[r2SCAN meta-GGA] In2SnS (I-42d): cell volume per atom = 31.1 Å³ per atom